Calculated properties

Within r²SCAN, the vacancy–H complex (Vac_C–Hᵢ) in C in Fd-3m, cubic (net spin 2 μB at charge -1 and 1 μB at charge -2) is found to have a mass-weighted displacement ΔQ between charge states -1 and -2 of 0.40 amu^½ Å and a largest atom displacement on changing charge state, -1/-2 of 0.12 Å.

Within rev-vdW-DF2, Al(C₂H₅)₃I on the (101) face of Al/Cu-terminated θ-CuAl₂ is found to have a minimum bond length from adsorbed-species iodine to surface aluminum of 2.70 Å, a minimum bond length from adsorbed-species iodine to surface copper of 2.91 Å, a longest Al-C bond length in the adsorbate of 2.01 Å, a maximum C-C bond length within the adsorbate of 1.54 Å and an aluminum–iodine bond length in the adsorbate of 2.97 Å.

Within HSE06, the Mg–Zr complex (MgHf–ZrHf) in baddeleyite-type HfO₂ (charge -1, spin 1/2, about C1 symmetry, nucleus: O with 2 Hf at 2.16 to 2.23 Å and 1 Mg at 2.17 Å, with the most spin) (remark: this charge is never the stable one) is found to have a ¹⁷O principal hyperfine coupling constant (smallest in magnitude) of 82.4 MHz, a ¹⁷O A-tensor eigenvalue of intermediate magnitude of 83.0 MHz, a largest-magnitude principal value of the ¹⁷O hyperfine tensor of -299 MHz and a core-polarization contribution to the ¹⁷O isotropic hyperfine coupling constant of 108 MHz.

A Ga atom (neighbours O at 1.88, 1.89, 1.91, 1.92 and 2.15 Å; nearest metal Ga at 2.96 Å) in amorphous oxide of In and Ga in the atomic ratio 2:1 (defect-free, quenched sample 7) was studied in LAK ΔSCF on r2SCAN geometries (remark: not checked against measurements; a learned potential made the glass), where its ΔBE(Ga 2p) relative to the Ga mean in the defect-free film equals -0.44 eV.

An O atom (bonded to 1 In, 1 Ga and 2 Zn; 3.23 Å from the defect) at an O vacancy (charge 0; the missing O was bonded to 3 In and 1 Zn; nearest metals In at 1.9 Å, Zn at 2.3 Å, In at 2.4 Å, In at 2.5 Å and Zn at 2.8 Å) in amorphous oxide with a metal composition of In:Ga:Zn = 2:1:3 was studied in r²SCAN (remark: not checked against measurements; a learned potential made the glass; it may ionize in a larger cell; with the core hole its sign may differ), where its initial-state contribution to the O 1s binding energy shift from the average over O atoms in the defect-free film equals -0.15 eV and its initial-state oxygen 1s core-electron binding energy minus that of the same atom without the defect equals 0.11 eV.

Within HSE06 ΔSCF on r2SCAN+rVV10 geometries, a Br atom (bonded to Hf; one of 4 alike) of intact adsorbed HfBr4 on β-Si₃N₄(0001):F,NH (6.0 and 6.0 nm⁻²) (coverage 0.67 per nm²) (remark: not checked against measurements) is found to have a Br 3d5/2 binding energy shift relative to Br bonded to Hf in gas-phase HfBr₄ of -1.32 eV.

Within harmonic transition-state theory on rev-vdW-DF2, the reaction Ti(N(CH3)2)3Cp(NH)* → Ti(N(CH3)2)3(Cp)* + NH* on N/Ti-terminated TiN(100) (remark: this method missed its lab check on barriers; a much lower path may exist) is found to have a decadic logarithm of the forward rate coefficient in s⁻¹ at 200 °C of -4.0, a decadic logarithm of the forward rate coefficient in s⁻¹ at 300 °C of -0.5, a decadic logarithm of the forward rate coefficient in s⁻¹ at 400 °C of 2.1 and a log10 k_b (s⁻¹ per site, unit coverages) at 300 °C of 5.9.

The band of the C-C stretch of CH bonded to two C and Pt (mixed with the bend of CH bonded to two C and Pt; the 3rd highest in wavenumber of 3 such; one mode per cell) at the reacting site after the step Pt(MeCp)Me3 → C9H15Pt* + H* (Pt(MeCp)Me3 dissociates at a C-H bond of the ring's methyl) on clean Ir(111) (1.0 nm² cell) was studied in GGA-PBEsol (remark: such values missed their lab check in r2SCAN+rVV10; the product may have lower forms), where its band position (harmonic approximation) equals 950 cm⁻¹.

the reaction ScCp2Cl(g) + 5/14 Si3H8(g) → ScSi(s) + 2 CpH(g) + 1/14 SiCl2(g) + 6/7 HCl(g) was studied in ωB97M(2) with measured sublimation enthalpies and rev-vdW-DF2's formation energy of the solid (remark: the same calculation in ωB97M-V missed its lab check), where its reaction enthalpy at 298 K equals 2.46 eV.

Within r2SCAN+rVV10, single Pb atom on freestanding GaS monolayer with one S vacancy in the top S layer (at the transition state for passing through) is found to have a Δz from the sheet mid-plane (positive upward) of -0.61 Å, a Q_B(Pb) of 0.78 e, an atomic moment of lead by Hirshfeld analysis of 0.00 μ_B, a total spin moment M_tot of 0.0 μ_B, a d_min(Pb–Ga) of 2.67 Å and a d_min(Pb–S) of 2.67 Å.

Within HSE06, the Be–Li complex (Be_Ga–Liᵢ) in β-Ga₂O₃ in C2/m, monoclinic (charge +1, spin 1/2, on the Ga site with 4 O at a mean 1.84 Å, about Cs symmetry, nucleus: O with 4 Ga at 1.89 to 2.11 Å, 2.63 Å from the atom with the most spin, mean of 2 alike) is found to have a ¹⁷O principal hyperfine coupling constant (smallest in magnitude) of 0.73 MHz, a ¹⁷O A-tensor eigenvalue of intermediate magnitude of 0.96 MHz, a largest-magnitude principal value of the ¹⁷O hyperfine tensor of -23.5 MHz and a core-polarization contribution to the ¹⁷O isotropic hyperfine coupling constant of 6.49 MHz.

gaseous Mn(OAc) (name: (acetato)manganese) was studied in binary-encounter-Bethe (BEB) theory on G0W0 levels//ωB97X-D3(BJ) (remark: not checked against measurements), where its total electron-impact ionization cross section at 50 eV equals 10.6 Å², its total electron-impact ionization cross section at 70 eV equals 11.5 Å², its total electron-impact ionization cross section at 100 eV equals 11.5 Å², its total electron-impact ionization cross section at 200 eV equals 9.79 Å², its total electron-impact ionization cross section at 500 eV equals 6.14 Å² and its total electron-impact ionization cross section at 1000 eV equals 3.83 Å².

W on C's site in 4H-SiC in P63mc (4H polytype, hexagonal (h) C site, charge +2, W relaxed off the site, like an interstitial beside a vacancy) was studied in r²SCAN, where its d(W–Si) for the nearest Si atom among the neighbours of W and of its original site equals 2.21 Å, its radial force constant for the shortest W–Si contact (counting Si atoms neighbouring W or its unrelaxed site) equals 21.2 eV/Å², its W–C distance for the 2 nearest C atoms among the neighbors of W and of its initial site equals 2.22 Å, its spring constant for stretching between tungsten and each of the 2 closest carbon atoms adjacent to it or to its initial position equals 10.2 eV/Å², its tungsten–silicon separation (2nd–3rd closest Si atoms neighbouring W or its initial position) equals 2.32 Å and its spring constant for stretching between tungsten and each of the 2nd through 3rd closest silicon atoms adjacent to it or to its initial position equals 13.6 eV/Å².

An O atom (bonded to 3 Hf at 2.07 to 2.19 Å; 4.1 Å from the defect's centre; 3.0 Å into the amorphous HfO2 from the interface) at an O vacancy (charge +2; 1.5 Å into the amorphous HfO2 from the interface) in a stack of amorphous HfO₂ on single-layer WSe₂ was studied in HSE06 ΔSCF on HSE06+D3(BJ) geometries (remark: atoms' shifts narrowly missed their lab check; one small model of the interface; includes a wider rearrangement of the stack), where its ΔE_B(O 1s) relative to the same atom in the defect-free system equals 0.75 eV.

An In atom (with a share of the trapped electrons; neighbours O at 2.18, 2.18 and 2.45 Å; nearest metal Zn at 2.77 Å; 3.02 Å from the defect) at interstitial H (charge -1; as a hydroxyl; nearest metals Zn at 2.3 Å, Ga at 2.5 Å, In at 2.7 Å, In at 3.0 Å and Ga at 3.1 Å) in amorphous In-Ga-Zn oxide (In:Ga:Zn = 2:3:1) was studied in r2SCAN ΔSCF (remark: not checked against measurements; a learned potential made the glass; it may ionize in a larger cell; metals trap two of the electrons, and in HSE06 such forms are almost never as stable as charge +1; includes a lasting rearrangement of the glass; without the cell's charged background, about 0.2 eV higher per unit of positive charge), where its ΔBE(In 3d) relative to the In mean in the defect-free film equals -0.86 eV.

C_Se adjacent to V_Se in the same Se plane, free-standing 2H-MoSe₂ single layer was studied in HSE06 (remark: may be a broken-symmetry spin state; such sites, shapes and spins missed their lab check), where its spin magnetic moment per supercell, charge state -2 equals 0.0 μ_B.